Calculated properties

Q: What does DFT-r2SCAN give for an Ag-for-Pd substitution (next to 4 Cu, 4 In and 3 Ni) in PdNiCuIn2 [P3m1, no. 156] (Ag doping level: 25%)?
A: The density of states within about 0.4 eV of the Fermi level is 0.451 states/eV per atom.

Task: estimate the DFT-HSE06 result for a neutral Cu monovacancy (next to 2 Cu and 10 Pd) in Pd7Cu3 [C2/m, no. 12] (cell size N_atoms = 30).
Answer: density of states within about 0.4 eV of the Fermi level 0.629 states/eV per atom

Task: estimate the DFT-r2SCAN result for a Hg-for-In substitution (site 3 of 5) in In5N3P2 [Cm, no. 8] (1 in every 15 substituted).
Answer: density of states within about 0.4 eV of the Fermi level 0.118 states/eV per atom

Task: estimate the MS-PBEl result for a neutral Y antisite on the Mo site in Y3MoC3 [Cmcm, no. 63] (cell size N_atoms = 28).
Answer: density of states within about 0.4 eV of the Fermi level 0.356 states/eV per atom